Simulation summary

Compound  Symmetry  Functional  Result
rhombohedral Br6CdTh  R-3, #148  r2SCAN+rVV10  distance to the convex hull 68 meV/atom; cohesive energy (E_coh) 3.63 eV/atom; mass per unit volume 5.28 g/cc; energy of formation including the spin-orbit interaction -1.558 eV/atom
orthorhombic AlB4Zr3  Pmmm, #47  DFT (r2SCAN)  bare intraband plasma frequency ħω_p 3.58 eV; minimum Drude plasma frequency over polarization directions 3.11 eV; lowest plasmon frequency 19.32 eV; opaque-surface solar absorptance α_sol 47 %; luminous transmittance T_lum for a 10 nm thin film 22 %; spectral extent of optical hyperbolicity 0.00 eV
trigonal Al2Ba3HfO8  P-3m1, #164  DFT (r2SCAN)  hole eff. mass (ab plane) 4.0 m_0; hole eff. mass (c direction) 4.5 m_0
Cs3Hg2SnBr9  P-3m1  r2SCAN+rVV10  average net Bader charge per Cs atom 0.87 e; average net Bader charge per Hg atom 0.69 e; average net Bader charge per Sn atom 1.27 e; average net Bader charge per Br atom -0.59 e
orthorhombic AsAu2CsS4  I222, #23  r2SCAN+rVV10  heat of formation -0.42 eV/atom
Hf2Pd3Cu  P4mm  DFT (r2SCAN)  average QTAIM atomic volume of Hf 13.0 Å3; average QTAIM atomic volume of Pd 19.2 Å3; average QTAIM atomic volume of Cu 14.7 Å3
Ca8Mg2Cu  C2/m  DFT (r2SCAN)  average QTAIM atomic volume of Ca 21.4 Å3; average QTAIM atomic volume of Mg 73.1 Å3; average QTAIM atomic volume of Cu 64.4 Å3
TiSb2  Pnma  DFT (r2SCAN)  nearest-neighbour Ti–Sb distance 2.81 angstrom
trigonal Pd4Sc2Sn3  P-3m1, #164  DFT (r2SCAN)  absorption cross section per unit volume of a small sphere in water from 400 to 700 nm 17 μm²/μm³; absorption cross section per unit volume of a small sphere in water from 700 to 1350 nm 5.0 μm²/μm³
triclinic Co3Fe2Pt  P-1, #2  DFT (r2SCAN)  average net Bader charge per Fe atom 0.36 e; average net Bader charge per Co atom 0.11 e; average net Bader charge per Pt atom -1.05 e
hexagonal Ba5Rh3  P6_3/mcm, #193  DFT (r2SCAN)  electronic DOS at the Fermi energy 0.56 per eV per atom
tetragonal Mg3NbPt4  P4/mmm, #123  DFT (r2SCAN)  volume per atom 15.7 A^3/atom
rhombohedral CuNi3  R-3m, #166  DFT (r2SCAN)  average net Bader charge per Ni atom -0.01 e; average net Bader charge per Cu atom 0.02 e
monoclinic HfNi3Zn9  C2/m, #12  DFT (r2SCAN)  reflectance at a wavelength of 450 nm 52 %; reflectance at a wavelength of 550 nm 54 %; reflectance at a wavelength of 633 nm 59 %; reflectance at a wavelength of 650 nm 59 %
tetragonal O8Rb3Ta  I-42m, #121  DFT (r2SCAN)  shear elastic modulus 15.8 GPa; E 41.1 GPa; transverse contraction ratio 0.30; mass per unit volume 4.67 g/cc; bulk modulus 33.0 GPa; Ranganathan–Ostoja-Starzewski anisotropy index 0.85
Fe3RhAs4  Pm  DFT (r2SCAN)  volume per atom 14.7 A^3/atom